First-principles data

Q: What does MS2 give for a neutral Ir interstitial in hcp Ir (P63/mmc) (36-atom host supercell, chemical potentials taken from the elemental phases) (remark: doubtful: it includes the strain energy of another functional's geometry)?
A: The E_form is 9.87 eV.

Q: What does PBEsol give for the (11-20) rhombohedral BiLiO3 surface (R-3c) (10.9 Å thick film) (remark: doubtful: the gap is so narrow that the bands may be crossed or inverted)?
A: The calculated smallest direct gap is 0.027 eV.
Experiment gives bulk BiLiO3 (Pccn) an optical gap of 1.7 eV (diffuse reflectance).

Task: estimate the PET-OMat-S (machine-learned potential) result for a Ga-on-Sn substitution in monoclinic SnTiS4 (P2/m) (1/4 substitution) (remark: doubtful: it includes the strain energy of another functional's geometry).
Answer: substitution energy 0.39 eV

Task: estimate the r²SCAN result for NbCo2Al (P4/mmm).
Answer: a-axis length 2.774 angstrom, c 6.525 angstrom, ρ 7.864 g cm⁻³, mean nearest-neighbor separation 2.500 angstrom and minimum nearest-neighbour distance 2.445 angstrom